Simulation summary

TPSS run on InAl3Ga2PAs5 (Cm) (remark: doubtful: it includes the strain energy of another functional's geometry) finished: formation energy referenced to the Cm phases of InAl5PAs5 and InGa5PAs5 = 2.633 meV/atom